First-principles data

Calculations on the reaction O-Mg(C5H5)* + O3 → O-Mg(C5H5O3)* (oxidant's insertion; following O-H* + MgCp2 → O-Mg(C5H5)* + CpH; the grafted Mg is bonded to one O and one OH of the surface) on α-cristobalite SiO₂(101) with 4.9 single Si-OH groups per nm² (A = 1.63 nm² per surface cell) with r2SCAN+rVV10 (remark: other bonds change too; the saddle covers only part of the step; the saddle may be that of another motion) yield a TS bond distance C-O, shorter of the two bonds formed in the reaction of 1.42 Å, a TS bond distance C-O, longer of the two bonds formed in the reaction of 2.67 Å and a lower bound on the imaginary frequency of the transition state of 384 cm^-1.